CoSi2 in Fm-3m, cleavage fracture on a (111) plane decorated with Ir_Co substitutional defects, fluorite lattice, Ir sheet at 2.05 per nm² = 1 per 4 2D primitive cells, neutral cell, interplanar spacing at the cut 1.53 Å, Si termination on both cleaved faces
functional: PBEsol on rescaled r²SCAN geometries
remark: not checked against measurements
change in the relaxed work of separation per Ir atom (its segregation energy from the crystal to the new surface, negative if it embrittles): -0.43 eV
relative change in the relaxed work of separation (from the pure crystal's): -4.1 %
relaxed work of separation (both faces together): 3.28 J/m²